Computed values

Calculations on BAlN2 (space group P3m1) with PBE yield a direction-averaged hole mass mh (harmonic mean) of 0.815 m₀. Calculations on scheelite-type strontium tungsten oxide (at 10 GPa) with rev-vdW-DF2 (remark: doubtful) yield a direction-averaged hole mass mh (harmonic mean) of 2.197 m₀. Calculations on CrLa2O6 (space group No. 121) (-1% biaxial strain in the (001) plane) with WC (remark: doubtful) yield a direction-averaged hole mass mh (harmonic mean) of 2.400 m₀. With TASK, we obtain for cubic perovskite lead titanium oxide a direction-averaged hole mass mh (harmonic mean) of 0.503 m₀. With PBEsol, we obtain for ZnCd2S3 (space group No. 119) (+3% uniaxial strain along [100], other dimensions held) a direction-averaged hole mass mh (harmonic mean) of 0.306 m₀, a strain energy of 5.629 meV per atom and a uniaxial tensile stress (negative in compression) of 2.888 GPa. With PBEsol, we obtain for Zn2SSe (space group P3m1) (+2% biaxial strain in the (0001) plane, other dimensions held) a direction-averaged hole mass mh (harmonic mean) of 0.326 m₀, a strain energy of 6.878 meV per atom and a mean biaxial stress (tension positive) of 3.165 GPa. With LDA, we obtain for InGaAl2O6 (space group R3) (remark: doubtful) a direction-averaged hole mass mh (harmonic mean) of 1.631 m₀. With PBEsol, we obtain for GeSi3O8 (space group Cmmm) (-1.6% biaxial strain in the (001) plane) a direction-averaged hole mass mh (harmonic mean) of 1.184 m₀, a strain energy of 7.237 meV per atom and a mean biaxial stress (tension positive) of -8.575 GPa. Calculations on Bi2OSI2 (space group No. 115) with LDA yield a direction-averaged hole mass mh (harmonic mean) of 0.871 m₀. Calculations on tetragonal scheelite NaO4I (+3% biaxial strain in the (001) plane) with GLLB-SC (remark: doubtful) yield a direction-averaged hole mass mh (harmonic mean) of 4.225 m₀. With PBEsol, we obtain for ordered PbZr0.5Ti0.5O3 (space group No. 44) a direction-averaged hole mass mh (harmonic mean) of 0.504 m₀. Calculations on BiIn3O6 (space group R3) (+1.2% biaxial strain in the (11-20) plane) with PBE (remark: doubtful) yield a direction-averaged hole mass mh (harmonic mean) of 2.523 m₀. With r2SCAN, we obtain for Ti2SrPbO6 (space group No. 187) a direction-averaged hole mass mh (harmonic mean) of 2.289 m₀. Calculations on ordered ScIn0.5Ga0.5O3 (space group No. 164) with PBEsol yield a direction-averaged hole mass mh (harmonic mean) of 0.676 m₀, a GH of 44.17 GPa, a Hill Young's modulus EH of 121.8 GPa, a second-order elastic constant C11 of 250.6 GPa and a second-order elastic constant C12 of 210.1 GPa. Calculations on CdPO3 (space group No. 146) (+2.4% uniaxial strain along [0001], other dimensions held) with PBE (remark: doubtful) yield a direction-averaged hole mass mh (harmonic mean) of 5.834 m₀. With LAK, we obtain for CsRbSn2Br6 (space group P4/mmm) a direction-averaged hole mass mh (harmonic mean) of 0.098 m₀.